DFT results

| Formula | Symmetry | Case | Method | d_min(As–Se), q = +4 [angstrom] | off-center displacement of As (charge state +4) [angstrom] | d_min(As–Se), q = +3 [angstrom] | off-center displacement of As (charge state +3) [angstrom] | d_min(As–Zn), q = +1 [angstrom] | off-center displacement of As (charge state +1) [angstrom] |
|---|---|---|---|---|---|---|---|---|---|
| MgZnSe2 | P-4m2 | As on Se's site, an ordered alloy | hybrid DFT (HSE06) | 2.38 | 1.87 | 2.44 | 1.60 | 2.46 | 0.63 |